Computed values

| Compound | Symmetry | Case | Theory | Remark | VBM depth below vacuum [eV] | experimental value |
|---|---|---|---|---|---|---|
| ordered InSe$_{0.75}$S$_{0.25}$ | Cm | 2D sheet, 2 layers | r2SCAN+D3(BJ) | doubtful | 5.94 | - |
| gallium phosphide | R-3m | (11-20) surface plane, 7.8 Å film | PBE0@PBE | - | 5.85 | GaP (F-43m): ionisation energy = 6.01 eV |
| Janus SnSSe | P3m1 | sheet, 2 layers | rev-vdW-DF2 | doubtful | 6.54 | - |
| ordered PdTe$_{0.5}$Se$_{1.5}$ | P2$_1$ | 2D sheet, 2 layers | PBE+rVV10L | doubtful | 4.79 | - |
| SnGe$_2$Te$_3$ | Cm | (010) surface plane, 6.5 Å film | HSE06 | - | 5.09 | - |
| wurtzite indium arsenide | P6$_3$mc | (11-20) surface plane, 4.3 Å film | LDA | - | 5.41 | InAs (F-43m): ionisation energy = 5.42 eV |
| arsenic trisulfide | P-1 | 2D sheet, 2 layers | LDA | - | 5.43 | - |
| GeSi$_2$ | P3m1 | (11-20) surface plane, 7.8 Å film, hydrogen-capped | LDA | - | 4.49 | - |
| lithium metagermanate | Cmc2$_1$ | (100) surface plane, 4.8 Å film | PBEsol | - | 6.09 | - |
| AlBNSb | P3m1 | (11-20) surface plane, 6.8 Å film | r2SCAN+rVV10 | - | 4.54 | - |
| Hf2S3Se | - | sheet | r2SCAN | - | 6.39 | - |
| Bi2SbAsS3Te3 | - | sheet | HSE06 | doubtful | 6.35 | - |